Simulation summary

SrPdGa3 (space group #63), relaxed using the r2SCAN functional, c the shortest axis and b the longest | HSE06 + Boltzmann transport with a constant mean free path (remark: the same calculation in r2SCAN missed its lab check) | Hall carrier density at 295 K from the absolute value of the average Hall coefficient: 3.38 ×10²² cm⁻³ | μ_Hall/ℓ (T = 295 K, MFP ℓ in nm): 0.828 cm²/Vs
LuGe2 (space group Cmcm), r2SCAN structure, axes c < a < b | PBEsol + Boltzmann transport with a constant mean free path (remark: the same calculation in r2SCAN missed its lab check; so anisotropic that a polycrystal's value can lie far from the mean) | Hall carrier density at 295 K from the absolute value of the average Hall coefficient: 2.50 ×10²² cm⁻³ | μ_Hall/ℓ (T = 295 K, MFP ℓ in nm): 1.93 cm²/Vs
Hf2PdSb3 (space group #115), crystal structure from r2SCAN | PBEsol + Boltzmann transport with a constant mean free path (remark: the same calculation in r2SCAN missed its lab check; so anisotropic that a polycrystal's value can lie far from the mean) | Hall carrier density at 295 K from the absolute value of the average Hall coefficient: 1.20 ×10²² cm⁻³ | μ_Hall/ℓ (T = 295 K, MFP ℓ in nm): 2.68 cm²/Vs
NiAs-type IrSb, crystal structure from r2SCAN | r2SCAN + spin-orbit coupling + Boltzmann transport with a constant mean free path (remark: the same calculation in r2SCAN missed its lab check; the lattice has imaginary phonons at 295 K in one or more functionals) | Hall carrier density at 295 K from the absolute value of the average Hall coefficient: 37.1 ×10²² cm⁻³ | μ_Hall/ℓ (T = 295 K, MFP ℓ in nm): 0.165 cm²/Vs